DFT results

Compound, Space group, Functional, Remark, Formation energy per atom [eV/atom]
CaPtGa, Pnma, r2SCAN meta-GGA, -, -0.99
NbW2CN2, P-6m2, PET-MAD-S 1.6 (machine-learned potential), -, -0.61
Au2Ag7In2Sn, Amm2, r2SCAN meta-GGA, doubtful: it includes the strain energy of another functional's geometry, 0.04
ordered In0.5Ga0.5AlO3, Cm, SCAN, doubtful: it includes the strain energy of another functional's geometry, -2.53